DFT results

At the DFT-PBEsol level, the (010) surface of SrAu2SiSe4 (space group I222) (11.6 Å film) shows a calculated direct band gap of 1.079 eV.
At the hybrid DFT (HSE06) level, the (100) strontium selenite surface (space group Pnma, no. 62) (12.5 Å thick film) shows a calculated direct band gap of 5.309 eV.